DFT results

1. bare (0001) surface of α-Al2O3, surface Al atom (bonded to 5 O; 1.6 Å below the adsorbate-free surface's top heavy atom; one of 2 alike) beside intact adsorbed WOCl4, coverage 0.73 per nm²: r²SCAN ΔSCF on r²SCAN+rVV10 geometries (remark: its lab check passed, but had no case like this; partly dissociated, with a bond stretched by over 18%; its calibration, in a metal, may not carry over; at best metastable, as a reacted form is lower; a bond of the surface opens) core-level Al 2p3/2 binding energy (from the vacuum level of the adsorbate-free surface, calibrated to one measured line) 78.70 eV
2. clean Al(111) surface, surface Al atom (bonded to 9 Al, and to Si of the adsorbate; 0.2 Å above the adsorbate-free surface's top heavy atom) beside the adsorbed product of the step SiH3(NiPr2) → SiH3* + NiPr2*, coverage 0.91 per nm²: RPBE ΔSCF on r²SCAN+rVV10 geometries (remark: its lab check passed, but had no case like this; the product may have lower forms) core-level Al 2p3/2 binding energy (from the Fermi level, calibrated to one measured line) 72.55 eV, core-level Al 2p3/2 binding-energy shift (relative to the substrate's own line) -0.09 eV
3. AlN(0001) slab with three F adatoms per four first-layer Al atoms, surface Al atom (bonded to F and 3 N; 1.7 Å below the adsorbate-free surface's top heavy atom) beside intact adsorbed InMe3, coverage 1.00 per nm²: r²SCAN ΔSCF on r²SCAN+rVV10 geometries (remark: its lab check passed, but had no case like this; the slab has an unscreened polarization field; partly dissociated, with a bond stretched by over 18%; the slab's own field lowers the top's lines by roughly 0.55 eV against the substrate's; its calibration, in a metal, may not carry over; at best metastable, as a reacted form is lower; a bond of the surface opens) core-level Al 2p3/2 binding energy (from the vacuum level of the adsorbate-free surface, calibrated to one measured line) 79.56 eV
4. dimerized Si(100) (2×1) with a monolayer of F, one on each dimer atom, Al atom (bonded to O and 2 C, and to F of the surface) of intact adsorbed AlMe2(OiPr), coverage 0.85 per nm²: HSE06 ΔSCF on r²SCAN+rVV10 geometries (remark: its lab check passed, but had no case like this; its calibration, in a metal, may not carry over; at best metastable, as a reacted form is lower) core-level Al 2p3/2 binding energy (from the vacuum level of the adsorbate-free surface, calibrated to one measured line) 80.33 eV
5. clean Mo(110) surface, Al atom (bonded to C, and to 3 Mo of the surface) of intact adsorbed AlHMe2, coverage 0.89 per nm²: PBEsol ΔSCF on r²SCAN+rVV10 geometries (remark: its lab check passed, but had no case like this; partly dissociated, with a bond stretched by over 18%; its calibration, in a metal, may not carry over; at best metastable, as a reacted form is lower) core-level Al 2p3/2 binding energy (from the Fermi level, calibrated to one measured line) 72.61 eV
6. clean Pt(111) surface, Al atom (in C4H10AlO; bonded to O and C, and to 2 Pt of the surface) of the adsorbed product of the step AlMe2(OiPr) → AlMe(OiPr)* + Me*, coverage 0.94 per nm²: r²SCAN ΔSCF on r²SCAN+rVV10 geometries (remark: its lab check passed, but had no case like this; the program warned about the relaxation's electronic state; its calibration, in a metal, may not carry over; the product may have lower forms) core-level Al 2p3/2 binding energy (from the Fermi level, calibrated to one measured line) 72.41 eV
7. hydroxylated wurtzite ZnO(0001), with 5.6 bridging OH per nm², Al atom (bonded to 3 Cl, and to 2 O of the surface) of intact adsorbed AlCl3, coverage 0.92 per nm²: PBEsol ΔSCF on r²SCAN+rVV10 geometries (remark: its lab check passed, but had no case like this; the slab has an unscreened polarization field; partly dissociated, with a bond stretched by over 18%; the slab's own field lowers the top's lines by roughly 0.2 eV against the substrate's; its calibration, in a metal, may not carry over; at best metastable, as a reacted form is lower; a bond of the surface opens) core-level Al 2p3/2 binding energy (from the vacuum level of the adsorbate-free surface, calibrated to one measured line) 77.64 eV
8. hydroxylated α-cristobalite SiO2(101) (single silanols, 4.9 OH/nm²), Al atom (in AlCl; bonded to Cl, and to 3 O of the surface) of the adsorbed product of the step O-H* + O-AlCl2* → (O)2AlCl* + HCl (earlier: AlCl3 monomer binds at O-H and loses Cl as HCl), coverage 0.61 per nm²: r²SCAN ΔSCF on r²SCAN+rVV10 geometries (remark: its lab check passed, but had no case like this; its calibration, in a metal, may not carry over; the product may have lower forms) core-level Al 2p3/2 binding energy (from the vacuum level of the adsorbate-free surface, calibrated to one measured line) 80.85 eV